Computed values

We ran r2SCAN on dissolved Ta in MoN (space group Pnma) (rich limits set by the pure elements or spontaneous vacancies, ignoring other compounds) (remark: this method missed its lab check; the perfect host can distort, which makes this less sure; this route is in doubt) and found that its activation energy for Mo-vacancy-mediated diffusion at equilibrium under Mo-rich conditions, referenced to the most stable site is 3.68 eV and its N-rich equilibrium activation enthalpy of diffusion via V_Mo, with its most stable site as the zero of energy is 2.65 eV.

When Y solute in Mo₃Si (space group Pm-3n, cubic) (chemical potentials bounded by the elemental phases or spontaneous vacancy formation, competing compounds not considered) is calculated with RPBE on r2SCAN geometries (remark: the same calculation in r2SCAN missed its lab check), the activation energy for Mo-vacancy-mediated diffusion at equilibrium under Mo-rich conditions, referenced to the most stable site is 4.50 eV and the Si-rich equilibrium activation enthalpy of diffusion via V_Mo, with its most stable site as the zero of energy is 4.09 eV.

We ran r2SCAN on Os solute in Mo₂C (space group Pbcn, orthorhombic) (chemical potentials bounded by the elemental phases or spontaneous vacancy formation, competing compounds not considered) (remark: this method missed its lab check) and found that its activation energy for Mo-vacancy-mediated diffusion at equilibrium under Mo-rich conditions, referenced to the most stable site is 4.97 eV and its C-rich equilibrium activation enthalpy of diffusion via V_Mo, with its most stable site as the zero of energy is 4.72 eV.

We ran RPBE on r2SCAN geometries on K solute in MoC (space group P-6m2, hexagonal) (chemical potentials bounded by the elemental phases or spontaneous vacancy formation, competing compounds not considered) (remark: the same calculation in r2SCAN missed its lab check; this route is in doubt) and found that its activation energy for Mo-vacancy-mediated diffusion at equilibrium under Mo-rich conditions, referenced to the most stable site is 6.89 eV and its C-rich equilibrium activation enthalpy of diffusion via V_Mo, with its most stable site as the zero of energy is 6.53 eV.

We ran optB86b-vdW on r2SCAN geometries on Sn solute in Mo₃Al (space group Pm-3n, cubic) (chemical potentials bounded by the elemental phases or spontaneous vacancy formation, competing compounds not considered) (remark: the same calculation in r2SCAN missed its lab check; this route is in doubt) and found that its activation energy for Mo-vacancy-mediated diffusion at equilibrium under Mo-rich conditions, referenced to the most stable site is 7.52 eV and its Al-rich equilibrium activation enthalpy of diffusion via V_Mo, with its most stable site as the zero of energy is 6.00 eV.

We ran PBEsol on r2SCAN geometries on Sc solute in MoSi₂ (space group I4/mmm, tetragonal) (chemical potentials bounded by the elemental phases or spontaneous vacancy formation, competing compounds not considered) (remark: the same calculation in r2SCAN missed its lab check; may not be converged with the cell's size; this route is in doubt) and found that its activation energy for Mo-vacancy-mediated diffusion at equilibrium under Mo-rich conditions, referenced to the most stable site is 10.95 eV and its Si-rich equilibrium activation enthalpy of diffusion via V_Mo, with its most stable site as the zero of energy is 7.98 eV.